{"compound": "monoclinic Co2MgY2", "space_group": "C2/c, No. 15", "method": "r2SCAN", "D(EF) [per eV per atom]": 0.38}